Simulation summary

AlBN2 (Pm), carbon substituting for nitrogen (4-fold site), 1 in 16 by r2SCAN meta-GGA => lattice constant a 3.175 Å, lattice constant b 2.803 Å, lattice constant c 4.516 Å, mean distance from the doped site to its 2 nearest neighbours 1.668 Å, change in volume per atom 1.959 %
WPbS4(001) surface (I4_1/a), 3.9 Å film by DFT-LDA (remark: doubtful: it includes the strain energy of another functional's geometry) => surface energy 0.3 J/m2
BiTlSSe (C2/m) by DFT (PBE) => lattice constant a 15.26 Å, lattice constant b 4.229 Å, lattice constant c 7.308 Å, density 7.476 g/cm³, mean distance to the nearest neighbour 2.982 Å, β of the conventional cell 98.96 °
BaSrTi2O6 (Fm-3m) by r2SCAN+rVV10 => theoretical band gap 2.2 eV; vs measured: Ba0.5Sr0.5TiO3 (alloy, Pm-3m): optical gap 3.05 eV (film, spin-coated at 5500 rpm on Si, annealed at 850 C, Tauc plot from reflectance)
ZrHfN (Cmmm), carbon substituting for nitrogen (next to 4 Hf and 2 Zr), 1 in 8 by r2SCAN meta-GGA => lattice constant a 7.542 Å, lattice constant b 7.675 Å, lattice constant c 3.289 Å, mean distance from the doped site to its 6 nearest neighbours 2.278 Å, change in volume per atom 0.698 %
SnGeBi3SbTe8 (Cm) by PET-MAD-S 1.6 (machine-learned potential) (remark: doubtful: it includes the strain energy of another functional's geometry) => formation energy -0.2 eV/atom
HfTiSi4 (Amm2), neutral Ti-on-Hf antisite, 30-atom cell, from the pure elements by DFT (PBE) (remark: doubtful: it includes the strain energy of another functional's geometry) => formation energy 0.0 eV
CdZnSeS (Pmm2), As substituting for S, 1 in 8 by DFT-LDA (remark: doubtful: it includes the strain energy of another functional's geometry) => substitution energy 2.4 eV
Ge2Bi2Te5 (Cm) by PET-OMAD-S (machine-learned potential) => volume 31 Å³/atom
BiSn(100) surface (I-4m2), 18.6 Å film by DFT (PBE) => density of states within about 0.2 eV of the Fermi level 0.506 states/eV per atom
AlGaIn2Sb4(010) surface (Cm), 6.8 Å film by PET-OMAD-S+D3(BJ) (machine-learned potential) => surface energy 0.7 J/m2
AlLi (R-3m), magnesium substituting for lithium, under +2% of biaxial strain in the (111) plane, 12.5% Mg by DFT (PBEsol) (remark: doubtful: differences from other cells or methods may come from unequal k-meshes, smearings or other settings) => density of states within about 0.4 eV of the Fermi level 0.262 states/eV per atom
Cd2HgTe3 (Pm), In substituting for Cd (site 4 of 4), 1 in 8 by r2SCAN meta-GGA => substitution energy 0.8 eV
YNbO4 (P2/c), (001) surface, 7.9 Å film by DFT (PBEsol) => electron affinity 3.6 eV
beta-MoSi2(0001) surface (P6_222), 8.8 Å film by HSE06 hybrid DFT => work function 4.2 eV; vs measured: MoSi2 (I4/mmm): work function 4.73 eV
shandite-type Pb2Pd3S2, arsenic substituting for lead (6-fold site), 12.5% As by DFT (PBEsol) => theoretical gap between filled and empty levels 0.000 eV